At the one-shot HSE06 on r²SCAN+rVV10 orbitals and geometries level, a substrate-free HfO2 film 6 cation layers thick, cut parallel to the (001) plane of the tetragonal P42/nmc crystal (Miller indices referred to a 3.6 × 3.6 × 5.2 Å cell, NH substituted for O, 1 per 25 Å² surface cell on each side) (remark: not checked against measurements; the bare film is only metastable; it may have no barrier to the lower form; only metastable) shows a reaction energy relative to the bare film per O replaced by NH, with NH3 consumed and H2O released (negative if favorable) of 0.961 eV.
According to PBEsol on r²SCAN+rVV10 geometries, a free-standing (011) slab of polar orthorhombic (Pca21) Hf0.5Zr0.5O2 with 8 cation layers (polar axis along c, alternating Hf and Zr planes, 5 H2O adsorbed per 37 Å² surface cell on each side) (remark: the same calculation in r2SCAN+rVV10 missed its lab check; includes the effect of the field from its faces' net charge; the bare film is only metastable) has an adsorption energy per H2O relative to the bare film (negative if favorable) of -1.126 eV.
At the PBEsol on r²SCAN+rVV10 geometries level, a substrate-free ZrO2 film 6 cation layers thick, cut parallel to the (110) plane of the tetragonal P42/nmc crystal (indexing cell: 3.6 × 3.6 × 5.2 Å, adsorbate: O (as peroxide), coverage per face: 2 O per 26 Å² cell) (remark: not checked against measurements; the bare film is only metastable; it may have no barrier to the lower form; only metastable) shows a ΔE per O added as peroxide (from bare film + O2, ΔE < 0 favourable) of -0.143 eV.